{"formula": "reaction Ru(C6H6)(chd)* → Ru(cyclo[CCHCHCHCHCH])(chd)* + H* on Ru(0001) precovered with 2.5 CN per nm²", "case": "1.59 nm² cell, chd: 1,3-cyclohexadiene", "xc": "r²SCAN+rVV10//rev-vdW-DF2", "remark": "the same calculation in rev-vdW-DF2 missed its lab check on clean surfaces' barriers; the clean surface's cell may differ in width", "transition-state energy relative to that on the clean surface, both referenced to the gas phase [eV]": -0.24}
{"formula": "InGaZnO4", "sg": "P2/m, #10", "case": "Hg_Ga center, Ga and Zn ordered in rows, charge 0, spin 1/2, about Cs symmetry, nucleus: In with 6 O at 2.15 to 2.22 Å, 5.67 Å from the atom with the most spin, mean of 2 alike", "xc": "PBEsol on HSE06 geometries", "¹¹⁵In nuclear quadrupole coupling constant [MHz]": 153, "atomic spin population (Voronoi partitioning) [electrons]": 0.000}
{"formula": "amorphous Si3N4 surface with 4.3 NH2 nm⁻² and 4.3 NH nm⁻²", "case": "reaction [C2H3O2]* + MoOF4 → F* + [C2H3O2]MoOF3 at a full inhibitor layer of acetic acid (bound by AcOH + NH2* → C2H3O2* + NH3; 4.3 per nm²), supercell area 1.16 nm², p_gas = 10 Pa", "xc": "transition-state theory on optB88-vdW//r²SCAN+rVV10", "remark": "not checked against measurements; a higher saddle may lie on the way; an unconfirmed saddle; its edge-sharing tetrahedra may be unusually reactive; one patch of a glass that a learned potential made; the slab has a lower form; with estimated vibrations", "log10 k_fwd (k_fwd in s⁻¹, adsorbed reactant) at 400 °C": -0.9}
{"formula": "acetone adsorbed on bare monoclinic HfO2(-111)", "case": "coverage 0.76 per nm², intact", "xc": "ωB97M-V//r²SCAN+rVV10", "remark": "a bond of the surface opens", "adsorption energy (negative if bound) [eV]": -1.71}
{"formula": "Al(CH3CH(CH2)CH3)Br adspecies on (111)-oriented Al3Sc ending in a mixed Al/Sc layer", "xc": "r²SCAN+rVV10//rev-vdW-DF2", "remark": "the same calculation in rev-vdW-DF2 missed its lab check", "E_form using solid Al and HBr, CH4 and H2 gases as references [eV]": 0.18}
{"formula": "low-cristobalite SiO2 (101) facet terminated by single silanols at 4.9/nm²", "case": "surface O atom (bonded to Si; accepting an H bond from N, accepting an H bond from O; 0.5 Å below the adsorbate-free surface's top heavy atom) beside reacted Hf(NEtMe)4 (turned into C12H34HfN4 (with H2 from the slab, on O)), adsorbed at a surface density of 0.61 × 10¹⁴ per cm²", "xc": "HSE06 ΔSCF on r²SCAN+rVV10 geometries", "remark": "its lab check passed, but had no case like this; other products may be lower", "O 1s binding energy (referenced to the vacuum level of the adsorbate-free surface, calibrated to one measured line) [eV]": 535.10, "ΔEB(O 1s) relative to the substrate line [eV]": -2.85}
{"formula": "the gas-phase ligand exchange ZrF4 + AlH(CH3)2 → ZrHF3 + Al(CH3)2F", "xc": "ωB97X-D3(BJ)", "entropy of reaction at 298 K and 1 bar [J/(mol K)]": 13.6, "zero-point energy correction to the reaction enthalpy [kJ/mol]": 0.7}
{"formula": "an isolated pair of neutral Zn and Sb atoms", "case": "lowest electronic state found, head-on collision, by centre-of-mass energy", "xc": "scalar-relativistic PBE0", "remark": "not checked against measurements", "distance of closest approach at 1000 eV [angstrom]": 0.635, "distance of closest approach at 3000 eV [angstrom]": 0.4571}